DFT results

When the (110) surface of RuIr5Ga4 (space group P4/mmm) (8.0 Å film) is calculated with DFT (PBEsol), the surface formation energy is 2.02 J m-2.
We ran DFT (PBEsol) on a (10-10)-oriented surface of Ga3RuY3Ge2 (space group P-62m) (6.0 Å thin film) and found that its surface formation energy is 1.35 J m-2.
When a (001)-oriented surface of Au9Mg2 (space group C2/m) (6.2 Å thin film) is calculated with r2SCAN meta-GGA, the surface formation energy is 1.12 J m-2.
We ran DFT-LDA on a (111)-oriented surface of molybdenum dioxide (MoO2) (space group Fm-3m) (8.5 Å thin film) (remark: doubtful: it includes the strain energy of another functional's geometry) and found that its surface formation energy is 1.55 J m-2.
When the (010) surface of SrLa5Ag6 (space group Cmmm) (8.0 Å film) is calculated with DFT (PBEsol), the surface formation energy is 0.89 J m-2.
When a (001)-oriented surface of Al2IrSc (space group Cmcm) (3.5 Å thin film) is calculated with DFT-LDA (remark: doubtful: it includes the strain energy of another functional's geometry), the surface formation energy is 2.06 J m-2.
When a (11-20)-oriented surface of FeCuSb (space group R3m) (6.1 Å thin film) is calculated with SevenNet-l3i5 (machine-learned potential) (remark: doubtful: the cells may differ in a second way, such as a distortion that only some of them made, so their differences needn't come from the stated change), the surface formation energy is 0.65 J m-2.
When a (10-10)-oriented surface of Cu2Au7 (space group P-62m) (13.3 Å thin film) is calculated with DFT (PBEsol), the surface formation energy is 1.26 J m-2.
When a (110)-oriented surface of CuPd2Ta (space group P4/mmm) (10.0 Å thin film) is calculated with r2SCAN+SOC, the surface formation energy is 2.05 J m-2.
We ran HSE06 hybrid DFT on a (100)-oriented surface of In5Ti2Zr (space group I4/mmm) (10.6 Å thin film) (remark: doubtful: it includes the strain energy of another functional's geometry) and found that its surface formation energy is 1.32 J m-2.
When the (110) surface of TiMnAl2 (space group P4/mmm) (7.8 Å film) is calculated with SOGGA (remark: doubtful: it includes the strain energy of another functional's geometry), the surface formation energy is 2.09 J m-2.
When a (101)-oriented surface of CuTiHf (space group P4/mmm) (11.7 Å thin film) is calculated with DFT (PBEsol), the surface formation energy is 2.31 J m-2.
We ran PBEsol+SOC on a (010)-oriented surface of FeCaBaN2 (space group C2/m) (4.9 Å thin film) (remark: not the ground state; doubtful: it includes the strain energy of another functional's geometry) and found that its surface formation energy is 0.61 J m-2.
We ran MACE-MPA-0 (machine-learned potential) on a (110)-oriented surface of β-nickel(II) pyrophosphate (5.0 Å thin film) (remark: not the ground state) and found that its surface formation energy is 0.61 J m-2.
We ran HSE06 hybrid DFT on a (10-10)-oriented surface of Sn6CuAu2Ni3 (space group P-3m1) (3.5 Å thin film) (remark: doubtful: it includes the strain energy of another functional's geometry) and found that its surface formation energy is 0.88 J m-2.
When a (010)-oriented surface of tin monoxide (SnO) (space group P212121) (13.6 Å thin film) is calculated with DFT (PBEsol), the surface formation energy is 0.54 J m-2.
When the (110) surface of MgZrZn2 (space group P4/mmm) (8.7 Å film) is calculated with DFT (PBEsol), the surface formation energy is 1.32 J m-2.
We ran r2SCAN meta-GGA on the (100) surface of Pb4CdTe5 (space group C2/m) (7.7 Å film) and found that its surface formation energy is 0.40 J m-2.
When a (10-10)-oriented surface of AlHf2B6 (space group P6/mmm) (4.6 Å thin film) is calculated with DFT (PBEsol), the surface formation energy is 3.58 J m-2.
When a (010)-oriented surface of Ga2Ge2O7 (space group C2/m) (8.5 Å thin film) is calculated with DFT (PBEsol), the surface formation energy is 0.86 J m-2.
We ran DFT (PBEsol) on a (100)-oriented surface of Sn2Ir2Ba (space group I4/mmm) (4.4 Å thin film) and found that its surface formation energy is 0.93 J m-2.
When a (100)-oriented surface of Pt2FeTa (space group I4/mmm) (3.8 Å thin film) is calculated with MACE-MPA-0 (machine-learned potential), the surface formation energy is 2.26 J m-2.
We ran SevenNet-0 (machine-learned potential) on the (110) surface of ScZr3Cu4 (space group P4/mmm) (4.5 Å film) and found that its surface formation energy is 1.43 J m-2.
We ran CHGNet 0.3.0 (machine-learned potential) on a (0001)-oriented surface of RhSr3N3 (space group P63/m) (7.9 Å thin film) and found that its surface formation energy is 0.25 J m-2.
When a (10-10)-oriented surface of AlGa5N3As3 (space group P31m) (16.0 Å thin film) is calculated with r2SCAN meta-GGA, the surface formation energy is -0.26 J m-2.
We ran r2SCAN meta-GGA on a (100)-oriented surface of FeMoBaP2 (space group I-4m2) (3.9 Å thin film) (remark: doubtful: it includes the strain energy of another functional's geometry) and found that its surface formation energy is 1.30 J m-2.
We ran HSE06 hybrid DFT on a (010)-oriented surface of MnOF2 (space group P21/c) (4.9 Å thin film) (remark: doubtful: it includes the strain energy of another functional's geometry) and found that its surface formation energy is 0.33 J m-2.
We ran r2SCAN meta-GGA on a (0001)-oriented surface of Ru3V (space group P63/mmc) (8.4 Å thin film) and found that its surface formation energy is 2.29 J m-2.
We ran HSE06 hybrid DFT on a (010)-oriented surface of potassium dititanate (K2Ti2O5) (space group C2/m) (3.8 Å thin film) and found that its surface formation energy is 0.46 J m-2.
When the (110) surface of Fe4Co3Pd (space group I41/amd) (6.1 Å film) is calculated with r2SCAN meta-GGA, the surface formation energy is 2.24 J m-2.
When a (110)-oriented surface of Au3Hf2 (space group I4/mmm) (7.3 Å thin film) is calculated with PET-OMat-S (machine-learned potential), the surface formation energy is 1.28 J m-2.
We ran BEEF-vdW on the (100) surface of NbCuAl (space group I4mm) (5.7 Å film) (remark: doubtful: it includes the strain energy of another functional's geometry) and found that its surface formation energy is 2.14 J m-2.